orthorhombic Hf₄N₅Zr (010) surface (Immm, #71), 6.8 Å slab | r2SCAN meta-GGA | work function: 2.1 eV
rhombohedral C₂MoTi (112̄0) surface (R3̄m, #166), 7.6 Å slab | WC | work function: 3.9 eV
MnNb, (010) film, ≈11-Å-thick layer, film plane {110} in the underlying cubic frame | DFT (PBEsol) | work function: 4.5 eV
Ge3C (P-6m2), (11-20) surface, 5.5 Å film | r2SCAN meta-GGA | work function: 4.7 eV